Computed values

Q: What does r2SCAN give for Ca migration by the vacancy mechanism in ZrSi2 [Cmcm] (on Si's site, paired with a vacancy of Si, axes c < a < b) (remark: not checked against measurements)?
A: The solute–vacancy binding energy (positive = attractive) is 0.96 eV.

Q: What does HSE06-D3//r2SCAN+rVV10 give for adsorption structure of N2 on bare, non-hydroxylated m-HfO2(001) (intact molecule, surface coverage 0.95 nm^-2) (remark: the surface is metastable, as it has a lower form)?
A: The binding energy to the surface (negative if bound) is -0.36 eV.

Task: estimate the HSE06 result for the Zn-F pair (Zn_Si–F_i) in Si (elemental silicon) (spin state with total moment 2 μB for defect charge +1 and 1 μB for defect charge 0) (remark: the spin is unsure; such energies were too low in their lab check).
Answer: vertical emission energy for radiative capture of an electron by the defect in charge state +1 0.90 eV and vertical photoionization energy for hole emission from charge state +1 0.24 eV

Task: estimate the HSE06 (partly with r2SCAN force constants) + T-matrix and Boltzmann transport result for the Zn vacancy in ZnSe (zinc monoselenide) (defects of charge -2 at 1 × 10²⁰ cm⁻³, no scattering by free electrons or holes) (remark: the same calculation in r2SCAN missed its lab check on dopants that give free carriers; the defect's scattering is probably a little low; a lower structure may have been missed; this charge state may not be the stable one).
Answer: κL at 200 K 14.4 W/m·K, κL at 400 K 8.23 W/m·K and κL at 600 K 5.65 W/m·K

Q: What does r2SCAN+rVV10 give for the ligand transfer F* + SiCl(CH3)3 → Cl* + SiF(CH3)3, which hands Cl to a top Si atom (originally bonded to 3 O and 1 F) on amorphous SiO2 film surface carrying 4.1 fluorine atoms per nm² (1.45 nm² surface cell) (remark: one patch of a glass that a learned potential made; the surface is metastable, as it has a lower form)?
A: The Bader charge on the reacting F atom in the transition state is -0.89 e and the Bader charge on the reacting Cl atom in the transition state is -0.74 e.

Q: What does optB88-vdW//rev-vdW-DF2 give for the reaction Ni(tmeda)Cl2(g) + 3 Al(CH3)3(g) → NiAl(s) + 2 Al(CH3)2Cl(g) + tmeda(g) + 5 CH3(g) (tmeda: tetramethylethylenediamine) (remark: this method missed its lab check, putting depositions too far uphill)?
A: The reaction energy without zero-point or thermal corrections is 5.97 eV, the Gibbs reaction energy at 200 °C, all gases at 1 bar each is 2.65 eV, the Gibbs reaction energy at 300 °C, all gases at 1 bar each is 2.06 eV and the Gibbs reaction energy at 400 °C, all gases at 1 bar each is 1.48 eV.

Q: What does r2SCAN ΔSCF on HSE06 geometries give for an O atom (bonded to 3 Hf at 2.08 to 2.12 Å; 3.1 Å from the defect's centre; 2.4 Å into the amorphous HfO2 from the interface) at a Si dangling bond (backed by three Si) with added F (charge 0; 0.1 Å into the amorphous HfO2 from the interface) in a stack of HfO2 on Si(001) (remark: atoms' shifts narrowly missed their lab check; one small model of the interface)?
A: The oxygen 1s binding energy minus its average over the interior of the amorphous HfO2 lacking the defect is -0.10 eV.

Task: estimate the LAK ΔSCF on r2SCAN geometries result for a W atom (bonded to 1 O at 2.04 Å and 10 W at 2.71 to 3.18 Å; bonded to the added O; 4.4 Å into the electrode from the electrode's other outer plane) at interstitial O (3.5 Å into the electrode from the electrode's outer plane) in a stack of monoclinic HfO2(010) sandwiched between W(110) electrodes with 5.6 additional O atoms/nm² (remark: atoms' shifts narrowly missed their lab check; one small model of the interface).
Answer: ΔEB(W 4f) relative to the same atom in the defect-free system 0.20 eV